We ran r2SCAN+rVV10 on SrHgGeSe4 (Ama2) and found that its Hg quadrupolar coupling magnitude is 210 MHz and its highest pure quadrupole resonance frequency of mercury is 109 MHz.